Computed values

SiC (P63mc), holes
functional: r2SCAN with spin–orbit coupling
thermopower at 900 K for a doping level of 1e+18 cm⁻³: 741 uV/K

Cu$_{2}$MgS$_{2}$ (P$\bar{3}$m1, trigonal), electrons in the conduction band
functional: HSE06 with spin–orbit coupling
thermopower at 900 K for a doping level of 1e+18 cm⁻³: -434 uV/K
thermopower at 900 K for a doping level of 1e+19 cm⁻³: -243 uV/K
thermopower at 900 K for a doping level of 1e+20 cm⁻³: -102 uV/K